Compound & Symmetry & Functional & Calculated band gap [eV] \\
\hline
Ni2CuSn & Ama2, no. 40 & r²SCAN+rVV10 & 0.00 \\